At the RPBE//rev-vdW-DF2 level, the dissociation of adsorbed cyclo[CH₂CH₂CHCHCH] into adsorbed CpH and H on the Si/Ti-terminated Ti₅Si₃(0001) surface (remark: not checked against measurements; the program warned about an electronic state) shows a ΔE_rxn (species adsorbed separately) of -0.74 eV.

According to r2SCAN+rVV10, the reaction Si-C + HBr → Si-Br + H-C of one molecule with one Si-C bond in organosilicate glass (SiCOH) with CH2 as a quarter of its bridges (modelled as Si32C16O48H32) (at one 1.87 Å bond picked for a low transition state, with the attacked Si bonded to 2 O and 2 C, and the leaving C to 2 H and 2 Si at angles of 108°, 108° and 120° to the bond) (remark: this method missed its lab check on reaction energies; the glass is a bond-switching model) has a reaction energy relative to the gas-phase molecule and the pristine glass (negative = exothermic) of 0.11 eV.

At the rev-vdW-DF2 on r2SCAN+rVV10 geometries level, the reaction Te-O + NH3 → Te-NH2 + H-O of one molecule with one Te-O bond in TeO₂ (amorphous) (lowest obtained in a survey of bonds of the same type) (remark: the same calculation in r2SCAN+rVV10 missed its lab check on reaction energies; a learned potential made the glass) shows a reaction energy relative to the gas-phase molecule and the pristine glass (negative = exothermic) of -0.26 eV.

At the r2SCAN on r2SCAN+rVV10 geometries level, the reaction Si-N + H2 → Si-H + H-N of one molecule with one Si-N bond in amorphous SiCN:H with a hydrogen content of 21 at.% (simulation cell Si₄₆N₃₂C₂₆H₂₈) (mean from a sample of 3 typical bonds) (remark: the same calculation in r2SCAN+rVV10 missed its lab check on reaction energies; the glass is a bond-switching model; this glass's gap and easiest reactions may be those of defects; many such bonds gave no path; at some sites the attacked bond doesn't fully break) shows a reaction energy relative to the gas-phase molecule and the pristine glass (negative = exothermic) of 1.44 eV.

According to rev-vdW-DF2 on r2SCAN+rVV10 geometries, the reaction Si-O + HBr → Si-Br + H-O of one molecule with one Si-O bond in bond-switch-generated a-SiO₂ of normal density (one scissile bond of 1.62 Å selected for a low-lying transition state, with 4 O around the target Si and 2 Si around the leaving O, whose other bond is at 122° to it) (remark: the same calculation in r2SCAN+rVV10 missed its lab check on reaction energies; the glass is a bond-switching model; the attacked bond doesn't fully break) has a reaction energy relative to the gas-phase molecule and the pristine glass (negative = exothermic) of 0.37 eV.

At the r2SCAN+rVV10//rev-vdW-DF2 level, the elementary step HF* → F* + H* over the Si-terminated (210) surface of HfSi (cell axes b < c < a) (remark: not checked against measurements) shows a ΔE_rxn (species adsorbed separately) of -1.37 eV.

According to RPBE//rev-vdW-DF2, the reaction Co(tmeda)* → Co(CH3N(CH2)CH2CH2N(CH3)CH3)* + H* on Co/Si-terminated CoSi2(110) (tmeda: tetramethylethylenediamine) (remark: this method puts whole depositions too far uphill) has a ΔE_rxn (species adsorbed separately) of 0.19 eV.

According to rev-vdW-DF2//r2SCAN+rVV10, the reaction O-H* + O-Ti(NEt2)3* → (O)2Ti(NEt2)2* + HNEt2 (later ligand exchange; following O-H* + Ti(NEt2)4 → O-Ti(NEt2)3* + HNEt2; the grafted Ti is bonded to one O of the surface) on hydroxylated anatase TiO₂(001) (4.7 terminal OH nm⁻²) (surface cell area 1.28 nm²) (remark: not checked against measurements) has a reaction energy to the separated products at the best site found of -0.20 eV.